DFT results

Compound	Space group	Theory	Result
monoclinic CaY3Pt4	Pm	r2SCAN meta-GGA	elastic tensor component C11 150 GPa; elastic tensor component C12 92.1 GPa; elastic tensor component C13 67.3 GPa; elastic tensor component C22 145 GPa; elastic tensor component C23 87.1 GPa; elastic tensor component C33 119 GPa
tetragonal Sr2Ir4Ga3Sn	P-4m2	r2SCAN meta-GGA	unscreened intraband plasma energy 4.17 eV; minimum unscreened plasma energy over polarizations 2.81 eV; ħω of the lowest plasmon 13.01 eV; localised surface plasmon Q factor (−ε_1/ε_2) for 633 nm light 0.17; fraction of incident sunlight absorbed by an opaque specimen 40 %; luminous transmittance T_lum for a 10 nm thin film 23 %